Calculated properties

| crystal | symmetry | case | method | calculated band gap [eV] | experimental value |
|---|---|---|---|---|---|
| Ag2CuSn2 | I4mm | - | vdW-DF-C09 | 0.00 | - |
| Ta3TiO8 | I-42m | - | r²SCAN | 0.00 | - |
| Cs2UO2Cl4 (caesium uranyl chloride) | C2/m | +2.25% equibiaxial strain in (001) | DD-RSH-CAM | 7.13 | - |
| V2TiZr2N5 | R3m | -1.5% uniaxial deformation along [0001] | PBEsol+DMFT | 0.00 | - |
| Y4As3P | Pm-3m | - | GGA-PBEsol | 0.00 | - |
| Ge2Se3 | Pnma | - | HSE | 0.35 | Ge2Se3 (amorphous): optical gap = 1.8 eV |
| Sn5SiN8 | R-3m | - | PBE0 | 2.30 | - |
| Mg3Pt3Zn2 | Immm | +1% equibiaxial strain in (001) | TASK | 0.00 | - |
| AlTe (aluminium monotelluride) | Fm-3m | lattice parameters set to InTe values | HSE | 0.00 | - |
| Mg10N4SeS3 | P1 | - | HSE | 2.34 | - |
| TiTe3 (titanium tritelluride) | P4/mmm | +2% equibiaxial strain in (110) | HSE | 0.00 | - |
| MnS (manganous sulfide) | P42/mnm | - | HSE | 3.33 | - |